compound & method & remark & energy change on moving from the terrace to the foot of the step [eV] \\
\hline
single Mn adatom at an A step (with a square microfacet) of Rh(111) & RPBE & - & -0.823 \\
single Mg atom adsorbed at a close-packed step of Au(100) & RPBE & - & -0.224 \\
single Mg atom adsorbed at the B step edge (triangular microfacet) of Ag(111) & RPBE & - & -0.442 \\
single Ag atom adsorbed at a close-packed step of Ta(110) & RPBE & - & -0.129 \\
a single Al adatom at an A step (with a square microfacet) of Pd(111) & r2SCAN+rVV10 & the adatom is metastable, as it's lower once it enters or rearranges the surface; the slab's magnetism may be an artefact & -1.098 \\
single Ti atom adsorbed at the B step edge (triangular microfacet) of Cu(111) & r2SCAN+rVV10 & - & -0.829 \\
single Au adatom at an A step (with a square microfacet) of Zr(0001) & DFT (PBEsol) & - & -0.446 \\
single Ta atom adsorbed at a close-packed step of Ir(100) & r2SCAN+rVV10 & - & -0.382 \\
single Al atom adsorbed at the B step edge (triangular microfacet) of Hf(0001) & DFT (PBEsol) & - & -0.733 \\
a single Co adatom at a close-packed step of Pt(100) & DFT (PBEsol) & - & -0.189 \\
single Cu atom adsorbed at the B step edge (triangular microfacet) of Os(0001) & DFT (PBEsol) & - & -0.546 \\